α-Al₂O₃ (space group R3̄c), Al-site Mg (Mg_Al), charge +1, spin 1, about C1 symmetry, nucleus: Al with 6 O at 1.82 to 1.98 Å, 1.87 Å from the atom with the most spin; HSE06 hybrid DFT (remark: the isotropic part lacks core polarization); aluminum-27 A-tensor principal value closest to zero: -10.6 MHz; aluminum-27 A-tensor principal value ranked second by magnitude: -12.0 MHz; largest-magnitude principal component of A(²⁷Al): -12.2 MHz
AlN, native N interstitial (Nᵢ), charge +2, spin 1/2, about C1 symmetry, nucleus: Al with 4 N at 1.86 to 1.90 Å, 4.46 Å from the atom with the most spin; HSE06 hybrid DFT (remark: the isotropic part lacks core polarization); aluminum-27 A-tensor principal value closest to zero: 4.38 MHz; aluminum-27 A-tensor principal value ranked second by magnitude: 4.44 MHz; largest-magnitude principal component of A(²⁷Al): 7.02 MHz